Simulation summary

Ta5Fe [P4/mmm] was studied in HISS, where its computed electronic band gap equals 0.00 eV.
Within DFT-r2SCAN, GaInSrO4 [Imma, #74] is found to have a computed electronic band gap of 2.37 eV.
Within r²SCAN+rVV10, a (100)-oriented TaHfVC3 surface [I4mm, #107] (film thickness 9.4 Å) is found to have a computed electronic band gap of 0.00 eV.
Within DFT-r2SCAN, a thin (100)-oriented layer of Co2YBGe (thickness t ≈ 7 Å (ordered-cell indices), Ni substitution at the outermost Co sites) is found to have a computed electronic band gap of 0.00 eV.